Calculated properties

Task: estimate the r2SCAN+rVV10 with HSE06 band edges result for V(110) on YF3(111) (β-YF3 structure).
Answer: barrier height ΦBn 3.44 eV

Task: estimate the HSE06 + spin-orbit coupling result for the AlGaAs (Al content 81.25%)/InGaP (In content 81.25%) heterojunction on a (110) In0.8125Ga0.1875P substrate.
Answer: conduction band discontinuity ΔEc (positive if higher in In0.8125Ga0.1875P) -0.450 eV, valence band discontinuity ΔEv (positive if higher in Al0.8125Ga0.1875As) 0.104 eV, theoretical band gap Eg of Al0.8125Ga0.1875As 1.870 eV and theoretical band gap Eg of In0.8125Ga0.1875P 1.524 eV

Q: What does r2SCAN+rVV10 with HSE06 band edges give for CdO(100)/hexagonal MoS2(0001)?
A: The valence band discontinuity ΔEv (positive if higher in CdO) is 0.02 eV and the conduction band discontinuity ΔEc (positive if higher in CdO) is -0.55 eV.

Q: What does r2SCAN+rVV10 with HSE06 band edges give for the In(101)/4H-structured SiC(10−10) interface?
A: The barrier height ΦBn is 1.66 eV.
As measured, In on SiC (6H) has a Schottky barrier for electrons of 0.84 eV (300 K, n-type, I-V).

Q: What does r2SCAN give for a VH2 contact to GaN(10-10)?
A: The interfacial energy γ is 2.41 J/m2.

Q: What does r2SCAN give for the crystalline Ti3NbN4/a-HfO2 interface (remark: a learned potential made the glass; this method failed its lab check)?
A: The effective work function is 3.779 eV.

Task: estimate the a dielectric-dependent hybrid + spin-orbit coupling result for the YLuO3/SrSn0.75Ti0.25O3 heterojunction on a (001) SrSn0.75Ti0.25O3 substrate (remark: this method failed a lab check: barrier for electrons).
Answer: conduction band discontinuity ΔEc (positive if higher in SrSn0.75Ti0.25O3) -1.887 eV

Q: What does a dielectric-dependent hybrid + spin-orbit coupling give for Sr0.5Pb0.5ZrO3/BaSn0.5Ti0.5O3 on PbZrO3(001)?
A: The valence band discontinuity ΔEv (positive if higher in Sr0.5Pb0.5ZrO3) is 0.815 eV, the theoretical band gap Eg of Sr0.5Pb0.5ZrO3 is 4.336 eV and the theoretical band gap Eg of BaSn0.5Ti0.5O3 is 4.548 eV.

Q: What does r2SCAN give for an YH2 contact to α-Ga2O3(11-20)?
A: The interfacial energy γ is -4.95 J/m2.

Q: What does r2SCAN+rVV10 give for hexagonal YSi2(10-10)/NdS(100)?
A: The separation work is 1.45 J/m2, the shortest interatomic distance across the interface is 3.06 Å and the contact potential difference is 2.12 eV.

Task: estimate the r2SCAN with HSE06 band edges result for a Hf2Ni contact to Si(110) (remark: this method failed its lab check).
Answer: barrier height ΦBn 0.51 eV and barrier height ΦBp 0.61 eV

Task: estimate the r2SCAN+rVV10 with HSE06 band edges result for the MnIr(110)/GaAs(110) interface (remark: this method failed a lab check: a barrier's change between two metals on one substrate).
Answer: barrier height ΦBn 0.53 eV and barrier height ΦBp 0.78 eV

Q: What does r2SCAN give for a TaB contact to GaP(100)?
A: The interfacial energy γ is 1.84 J/m2.

Q: What does r2SCAN with HSE06 band edges give for a NiAs contact to GaN(0001) (remark: this method failed its lab check)?
A: The barrier height ΦBn is 0.93 eV and the barrier height ΦBp is 2.22 eV.

Task: estimate the r2SCAN+rVV10 result for Ni(111) on TaN(110) (rock salt structure).
Answer: interfacial spacing d 2.01 Å

Task: estimate the r2SCAN+rVV10 result for ZnO(11-20)/ScAl3N4(010) [wurtzite (11-20)].
Answer: separation work 3.83 J/m2, shortest interatomic distance across the interface 1.84 Å and interface dipole potential 0.80 eV

Task: estimate the r2SCAN result for the crystalline ZrN/a-ZrO2 interface, interfacial oxygen 4.5 nm⁻² (remark: a learned potential made the glass; this method failed its lab check).
Answer: effective work function 3.816 eV

Q: What does r2SCAN+rVV10 give for LaTe(100)/Ti3SiC2(0001)?
A: The separation work is 2.02 J/m2, the shortest interatomic distance across the interface is 2.97 Å and the contact potential difference is -2.16 eV.

Task: estimate the r2SCAN with HSE06 band edges result for a Ti2Ga contact to AlN(000-1) (remark: this method failed its lab check).
Answer: barrier height ΦBn 0.96 eV and barrier height ΦBp 4.65 eV

Task: estimate the r2SCAN+rVV10 result for I4/mcm BaTe2(100) on I4/mmm Na4OI2(001).
Answer: separation work 0.28 J/m2, shortest interatomic distance across the interface 3.13 Å and interface dipole potential 0.72 eV

Task: estimate the r2SCAN with HSE06 band edges result for a Sm contact to InAs(100) (remark: this method failed a lab check: a barrier's change between two contacts on one III–V crystal; this method failed a lab check: a barrier's change between two nitrides or other such compounds on Si or Ge; 4f levels left out).
Answer: barrier height ΦBn -0.61 eV and barrier height ΦBp 0.86 eV

Task: estimate the r2SCAN result for a VZn3 contact to GaN(0001).
Answer: interfacial energy γ 1.15 J/m2

Task: estimate the r2SCAN result for a Zr5Ge3 contact to 6H-SiC(0001).
Answer: interfacial energy γ 1.76 J/m2

Q: What does r2SCAN with HSE06 band edges give for the Mo3Nb/a-SiO2 interface (remark: a learned potential made the glass; doubtful)?
A: The barrier height ΦBp is 5.156 eV.

Task: estimate the HSE06 result for CuAlTe2(001)/CdSnAs2(100), lattice match 2 (remark: not checked against measurements).
Answer: valence band discontinuity ΔEv (positive if higher in CuAlTe2) 0.34 eV and conduction band discontinuity ΔEc (positive if higher in CuAlTe2) 2.26 eV

Q: What does r2SCAN+rVV10 give for AgMg(110) on TaN-ended Ta2N(−12−11) (ε-Fe2N structure)?
A: The ideal work of separation (W_sep) is 2.34 J/m2, the work of adhesion (capped at twice the metal surface energy) is 2.18 J/m2, the angle of contact is 0 ° and the interfacial spacing d is 2.31 Å.

Q: What does r2SCAN+rVV10 give for R-3m Bi3Se4(0001) on Fd-3m La2Hf2O7(110)?
A: The shortest interatomic distance across the interface is 2.98 Å and the interface dipole potential is 0.02 eV.

Task: estimate the r2SCAN+rVV10 with HSE06 band edges result for monolayer WSSe (S side down) on In(101) (remark: this method failed a lab check: a barrier's change between two contacts, against spectra).
Answer: barrier height ΦBn 0.184 eV and barrier height ΦBp 1.746 eV

Q: What does r2SCAN+rVV10 give for P63/mmc Tb(0001) on R3m InSe(0001)?
A: The shortest interatomic distance across the interface is 2.69 Å and the interface dipole potential is -1.76 eV.

Q: What does r2SCAN with hybrid band edges give for a-Ga0.6Sr0.4O1.3 on GaN (remark: a learned potential made the glass)?
A: The valence band discontinuity ΔEv (positive if higher in GaN) is 1.033 eV.

Task: estimate the r2SCAN+rVV10 result for the Ni(001)/CdF2(111) interface.
Answer: interfacial spacing d 1.69 Å

Q: What does r2SCAN+rVV10 give for AgAlTe2(110)/ZrSiO4(110)?
A: The separation work is 0.57 J/m2, the shortest interatomic distance across the interface is 1.81 Å and the interface dipole potential is 0.32 eV.